Calculated properties

Crystal & Space group & Theory & Remark & Result \\
\hline
Ba4ZnCdAs4 & No. 8 & PET-OMat-S (machine-learned potential) & doubtful: this method may have relaxed the cell to another structure than the given one & atomic volume 33 Å3/atom \\
K2ZnSnSeTe3 & No. 8 & HISS & - & calculated E_g (direct) 1.131 eV \\